DFT results

Compound, Space group, Theory, Hole-band spin splitting [meV], Spin-orbit-induced spin splitting in the conduction band [meV]
Sr3P4, "Fdd2, No. 43", r2SCAN + SOC, 0.00, 0.00